Calculated properties

When the Ni4Pd(101) surface [I4/mmm] (thickness t = 10.1 Å) is calculated with DFT-PBEsol, the surface energy per unit area is 2.38 J m⁻².
When a film with its surfaces parallel to the (010) planes of Rh3Mn2Ge (film thickness ~13 Å, plane indexed on the ordered lattice) is calculated with HSEsol, the DOS within ~0.2 eV of EF is 0.285 states/eV per atom, the near-EF spin polarization is 12.77 % and the largest local spin magnetic moment μ_spin is 4.384 μB.